At the DFT (r2SCAN) level, Ge-site Al in Ti3VSi2Ge2 [Pmmm] (ε_biaxial = -1.6%, strain plane (001) in the ordered-cell basis, Al doping level 12.5%) shows a density of states within about 0.4 eV of the Fermi level of 0.600 states/eV per atom.